First-principles data

Q: What does r²SCAN give for the (311) facet of monoclinic Zr5N2 [C2/c]?
A: The surface energy σ is 2.11 J m⁻².

Task: estimate the r²SCAN result for tetragonal KAlTe2 [I4/mcm].
Answer: average volume per atom 32.8 Å³/atom

Q: What does r²SCAN give for interstitial Au in HgZn3O4 [Pmn21]?
A: The volume occupied by a single inserted Au atom is 23.3 Å³ and the change in total magnetic moment of the cell on adding one Au atom is 0.00 Bohr magnetons.

Q: What does r2SCAN+rVV10 give for the (101) facet of monoclinic Ca2Sb2S5 [P2_1/c] (remark: perhaps lowered by a distortion)?
A: The surface energy σ is 0.52 J m⁻².

Task: estimate the revTPSS result for monoclinic La2NiGa [P2_1/m].
Answer: average volume per atom 24.2 Å³/atom

Q: What does r2SCAN+rVV10 give for orthorhombic AgCdInSe3 [C222_1]?
A: The average volume per atom is 27.8 Å³/atom.

Task: estimate the r2SCAN+rVV10 result for orthorhombic ScGe (scandium monogermanide) [Cmcm].
Answer: D_calc 5.17 g/cm³, energy relative to the most stable decomposition products -42 meV/atom, cohesive energy per atom 5.06 eV atom⁻¹ and Fermi-level density of states 0.47 per eV per atom

Q: What does HSE06 give for SrAg2GeSe4 [I222]?
A: The computed minimum vertical gap between the valence and conduction bands is 0.98 eV, the computed SOC-corrected band gap is 0.77 eV, the D_calc is 5.51 g/cm³ and the energy relative to the most stable decomposition products is -7 meV/atom.

Task: estimate the r²SCAN result for the (201) facet of monoclinic Fe3Co7 [C2/m].
Answer: surface energy σ 2.70 J m⁻²

Task: estimate the DD-r2SCANH with spin-orbit coupling result for orthorhombic SrGe2O5 [Cmce].
Answer: computed electronic band gap 5.57 eV

Task: estimate the r²SCAN result for the (100) facet of cubic Sc3GaC [Pm-3m].
Answer: surface energy σ 1.58 J m⁻²

Task: estimate the r²SCAN result for the (113) facet of tetragonal Ho2TaPt9 [P4/mmm] (remark: on (113), nearest to Pt).
Answer: dissociation barrier of adsorbed H2S (r2SCAN) 0.11 eV and energy of the H2S dissociation transition state with the r2SCAN functional -0.716 eV